Simulation summary

Within optB86b-vdW, a film, in (10-10) orientation, of CoAuSn4 (t_film ≈ 8 Å, surface ∥ parent {211}_cubic, outermost Sn → In) (remark: doubtful: a label or description may not fit the structure that was computed) is found to have a density of states N(E) averaged over approximately EF ± 0.2 eV of 0.611 states/eV per atom.
The (110) facet of Sc6As2S (C2/m, monoclinic) (10.6 Å slab) was studied in HSE06, where its density of states N(E) averaged over approximately EF ± 0.2 eV equals 0.757 states/eV per atom.
The (100) surface of Sc5GeSe5 (C2/m) (11.4 Å film) was studied in HSE03, where its density of states N(E) averaged over approximately EF ± 0.2 eV equals 0.298 states/eV per atom.
Within r2SCAN, a film, in (111) orientation, of Y2FeGa6 (~15 Å thick, indexed on the ordered crystal's axes, outermost Ga replaced by Al) is found to have a density of states N(E) averaged over approximately EF ± 0.2 eV of 0.313 states/eV per atom, a spin polarisation near the Fermi level of -11.68 % and a largest local magnetic moment (spin contribution) of 2.363 μ_B.
The (100) facet of CoNbGe2 (P4/nmm, tetragonal) (3.7 Å slab) was studied in HSE06, where its density of states N(E) averaged over approximately EF ± 0.2 eV equals 0.535 states/eV per atom.
Within PBEsol, the (10-11) facet of CaIr2O6 (P-31m, trigonal) (13.2 Å slab) is found to have a density of states N(E) averaged over approximately EF ± 0.2 eV of 0.660 states/eV per atom, a spin polarisation near the Fermi level of 31.38 % and a largest local magnetic moment (spin contribution) of 0.542 μ_B.
Pr2O2S (praseodymium oxysulfide) (P-3m1, trigonal) was studied in MVS, where its density of states N(E) averaged over approximately EF ± 0.2 eV equals 0.644 states/eV per atom, its spin polarisation near the Fermi level equals 100 % and its largest local magnetic moment (spin contribution) equals 1.860 μ_B.
Sr3Al2SnGe (Imm2, orthorhombic) was studied in r2SCAN, where its density of states N(E) averaged over approximately EF ± 0.2 eV equals 0.261 states/eV per atom.
Within r2SCAN, a film, in (10-10) orientation, of Sc2Co3Al (~9 Å thick, indexed on the ordered crystal's axes, outermost Co replaced by Ni) is found to have a density of states N(E) averaged over approximately EF ± 0.2 eV of 0.787 states/eV per atom, a spin polarisation near the Fermi level of -29.54 % and a largest local magnetic moment (spin contribution) of 1.476 μ_B.
A film, in (0001) orientation, of Mn3Co (with a thickness of about 8 Å) was studied in LDA, where its density of states N(E) averaged over approximately EF ± 0.2 eV equals 1.368 states/eV per atom.
The (10-10) surface of Ti3TaIn2 (P-3m1) (12.1 Å film) was studied in r2SCAN, where its density of states N(E) averaged over approximately EF ± 0.2 eV equals 0.949 states/eV per atom.
A film, in (110) orientation, of TaNbWMo (with a thickness of about 9 Å) was studied in optPBE-vdW, where its density of states N(E) averaged over approximately EF ± 0.2 eV equals 0.899 states/eV per atom.
A film, in (10-10) orientation, of Ca2YGa6 (approximately 13 Å in thickness, {11-20}-oriented in the parent hexagonal frame, scandium in place of the outermost calcium) was studied in HSE12s+SOC, where its density of states N(E) averaged over approximately EF ± 0.2 eV equals 0.429 states/eV per atom.
Within PBEsol, the (100) facet of NbSi2C3 (Imm2, orthorhombic) (9.4 Å slab) is found to have a density of states N(E) averaged over approximately EF ± 0.2 eV of 0.330 states/eV per atom.
The (100) surface of TaNb2Al9 (C2/m) (12.8 Å film) was studied in TASK, where its density of states N(E) averaged over approximately EF ± 0.2 eV equals 0.550 states/eV per atom.
Within LDA, the (101) facet of CaCu8As4 (I4/m, tetragonal) (7.1 Å slab) is found to have a density of states N(E) averaged over approximately EF ± 0.2 eV of 0.453 states/eV per atom.
The (010) surface of MnCo2 (Cmcm) (12.7 Å film) was studied in r2SCAN, where its density of states N(E) averaged over approximately EF ± 0.2 eV equals 1.012 states/eV per atom, its spin polarisation near the Fermi level equals -52.83 % and its largest local magnetic moment (spin contribution) equals 3.277 μ_B.
IrB2 (iridium diboride) (Pmmn, orthorhombic) was studied in HSE06, where its density of states N(E) averaged over approximately EF ± 0.2 eV equals 0.216 states/eV per atom.
A film, in (100) orientation, of Ca2Ni2Ge (around 9 Å in thickness, indices relative to the ordered structure's axes) was studied in HSE03 (remark: doubtful), where its density of states N(E) averaged over approximately EF ± 0.2 eV equals 0.498 states/eV per atom.
Within PBEsol, the (001) facet of InNiO3 (Pnma, orthorhombic) (10.2 Å slab) is found to have a density of states N(E) averaged over approximately EF ± 0.2 eV of 0.313 states/eV per atom, a spin polarisation near the Fermi level of -16.42 % and a largest local magnetic moment (spin contribution) of 0.631 μ_B.
Within PBEsol+SOC, the (110) facet of MoMnIrSi (F-43m, cubic) (4.2 Å slab) (remark: doubtful) is found to have a density of states N(E) averaged over approximately EF ± 0.2 eV of 0.761 states/eV per atom, a largest local magnetic moment (spin contribution) of 3.328 μ_B and a maximum absolute local orbital moment of 0.038 μ_B.
Within PBEsol, the (100) facet of V7Pt (I4/mmm, tetragonal) (4.2 Å slab) is found to have a density of states N(E) averaged over approximately EF ± 0.2 eV of 1.636 states/eV per atom.
The (11-20) facet of SrMgIrO6 (P312, trigonal) (5.2 Å slab) was studied in r2SCAN, where its density of states N(E) averaged over approximately EF ± 0.2 eV equals 0.425 states/eV per atom.
Within r2SCAN, the (0001) facet of Sc4RhNi2 (R-3m, rhombohedral) (7.2 Å slab) is found to have a density of states N(E) averaged over approximately EF ± 0.2 eV of 0.606 states/eV per atom.